Calculated properties

Sn₃NbHf₄ in P3̄1m, no. 162 | DFT (r2SCAN) | volume per atom: 21 Å^3/atom
Nb₂FeBa₃O₉ in P3̄m1, no. 164 | DFT (r2SCAN) | volume per atom: 14 Å^3/atom